Computed values

formula & space group & method & result \\
\hline
I1 La2 O8 Tl1 & C2/m & r²SCAN & nearest-neighbour bond length d(I–O) 1.87 Å; nearest-neighbour bond length d(Tl–O) 1.98 Å; nearest-neighbour bond length d(La–O) 2.38 Å \\
Br6 Cs1 K2 Pu1 & P2₁/c & r2SCAN+U & nearest-neighbour bond length d(Pu–Br) 2.86 Å; nearest-neighbour bond length d(K–Br) 3.30 Å; nearest-neighbour bond length d(Cs–Br) 3.50 Å \\
Ga2 Pd3 Sc2 & C2/m & r²SCAN & nearest-neighbour spacing d(Ga–Ga) 2.49 Å; nearest-neighbour bond length d(Pd–Ga) 2.54 Å; nearest-neighbour bond length d(Sc–Pd) 2.74 Å \\
Ag3Sn & Imm2 & r²SCAN & nearest-neighbour bond length d(Ag–Sn) 2.91 Å; nearest-neighbour spacing d(Ag–Ag) 2.93 Å \\
Ni1 O16 P4 V3 & Pm & r2SCAN+U & nearest-neighbour bond length d(P–O) 1.49 Å; nearest-neighbour bond length d(V–O) 1.90 Å; nearest-neighbour bond length d(Ni–O) 1.93 Å \\
Ti6Fe5Zn & Immm & r²SCAN & nearest-neighbour bond length d(Ti–Fe) 2.57 Å; nearest-neighbour bond length d(Ti–Zn) 2.65 Å \\
Ra6NpO8 & Fm-3m & r²SCAN & nearest-neighbour bond length d(Np–O) 2.19 Å; nearest-neighbour bond length d(Ra–O) 2.81 Å \\
Ag1 Al1 Ga2 Sr1 & I-4m2 & r²SCAN & nearest-neighbour spacing d(Ga–Ga) 2.54 Å; nearest-neighbour bond length d(Ag–Ga) 2.65 Å; nearest-neighbour bond length d(Ga–Al) 2.65 Å; nearest-neighbour bond length d(Sr–Ga) 3.33 Å \\